Computed values

- reaction Ru(CH2CHCHCH2)(PhEt)* → Ru(cyclo[C(CHCH3)CHCHCHCHCH])(CH2CHCHCH2)* + H* on Ru(0001) precovered with 1.3 PhEt per nm², 1.59 nm² cell, PhEt: ethylbenzene: rev-vdW-DF2 (remark: this method missed its lab check on clean surfaces' barriers) E_TS − E_IS, with the adsorbed reactant as initial state 0.40 eV, saddle-point energy with respect to the gaseous reactant -2.21 eV, transition-state destabilisation relative to the clean surface, both energies referenced to the gas (positive = less stable) 0.72 eV